DFT results

formula  symmetry  case  theory  result
zinc-blende AlP  F-43m  O interstitial (O_i), q = -2  HSE06  distance from O to Al (the 4 nearest Al) 1.96 Å; stretching force constant between O and Al (the 4 nearest Al) 2.1 eV/Å²; distance from O to P (the 6 nearest P) 2.88 Å; stretching force constant between O and P (the 6 nearest P) 3.0 eV/Å²
wurtzite AlN  P63mc  O interstitial (O_i), q = -2  HSE06  distance from O to Al (the 4th to 6th nearest Al) 2.46 Å; stretching force constant between O and Al (the 4th to 6th nearest Al) -3.1 eV/Å²